First-principles data

formula & space group & case & method & remark & result \\
\hline
Sc3C2Br & P-3m1 & - & TASK & - & m$_{e}$* 0.57 m_e \\
sodium bismuth hafnium oxide (NaBiHf$_{2}$O$_{6}$) & R3 & at 4 GPa & HSEsol & - & theoretical bandgap energy 4.09 eV \\
ZrPtS$_{2}$Se$_{2}$ & P3m1 & applied [0001]–[1$\bar{1}$00] shear of +1.5% & PBE+D3(BJ) & doubtful: the gap is so narrow that the bands may be crossed or inverted & theoretical minimum vertical band gap 0.606 eV \\
vanadium zinc oxide (V$_{3}$ZnO$_{6}$) & Cmmm & - & PBE+U & - & unit-cell edge length a 7.351 Å; b 10.07 Å; cell length c 3.022 Å \\
rutile VO$_{2}$ & P4$_{2}$/mnm & - & r2SCAN & doubtful & near-Fermi-level density of states (DOS, window half-width ≈ 0.2 eV) 0.866 states/eV per atom \\
BaMgPCl & P4/nmm & - & MACE-MPA-0 (machine-learned potential) & - & ΔE$_{f}$ -1.33 eV/atom \\
ordered ZnS$_{0.5}$Te$_{0.5}$ & P3m1 & - & PBEsol & - & softest optical mode frequency at q = 0 (negative if unstable) 47.48 cm-1 \\
potassium copper bismuth fluoride (K$_{2}$CuBiF$_{6}$) & P4/mmm & - & PET-MAD-S 1.6 (machine-learned potential) & - & ΔE$_{f}$ -2.39 eV/atom \\